## α-cristobalite SiO2(101) surface with 4.9 single silanol groups per nm², C atom (in C6H17N2OZr; bonded to 3 H and N; C-N 1.45 Å) of the adsorbed product of the step O-Zr(NEtMe)3* + H2O → O-Zr(NEtMe)2(OH)* + HNEtMe (earlier: Zr(NEtMe)4 binds at O-H and loses NEtMe as HNEtMe), coverage 0.61 per nm²
r2SCAN ΔSCF on r2SCAN+rVV10 geometries results
remark: its lab check passed, but had no case like this; the product may have lower forms
C 1s binding energy (referenced to the vacuum level of the adsorbate-free surface, calibrated to one measured line): 291.13 eV

## bare Ru(0001), C atom (bonded to 3 H and S) of intact adsorbed MeSH, coverage 0.99 per nm²
r2SCAN ΔSCF on r2SCAN+rVV10 geometries results
remark: its lab check passed, but had no case like this; at best metastable, as a reacted form is lower
carbon 1s electron binding energy below the Fermi level after calibration against a single experimental peak: 284.97 eV

## amorphous HfO2 with a surface OH density of 6.7 nm⁻², C atom (bonded to 3 H and C) of intact adsorbed EtCOOH, coverage 0.84 per nm²
PBEsol ΔSCF on r2SCAN+rVV10 geometries results
remark: its lab check passed, but had no case like this; one small patch, and a learned potential made the glass
C 1s binding energy (referenced to the vacuum level of the adsorbate-free surface, calibrated to one measured line): 290.10 eV

## clean Mo(110) surface, C atom (bonded to 2 H and 2 C; one of 2 alike) of intact adsorbed (benzene)(1,3-cyclohexadiene)ruthenium, coverage 0.89 per nm²
PBEsol ΔSCF on r2SCAN+rVV10 geometries results
remark: its lab check passed, but had no case like this; partly dissociated, with a bond stretched by over 18%; the hole is probably overscreened in this small cell; a charge-transfer final state, so the main line may lie higher
carbon 1s electron binding energy below the Fermi level after calibration against a single experimental peak: 285.51 eV